First-principles data

compound & space group & case & theory & calculated widest gap near the Fermi level [eV] & calculated gap between filled and empty levels [eV] \\
\hline
Hg1 Mg2 Te5 Zn2 & Imm2, no. 44 & V$_{\mathrm{Te}}^{×}$ defect (next to 2 Hg and 2 Zn), 30 atoms per supercell & GGA-PBEsol & 1.420 & 1.420 \\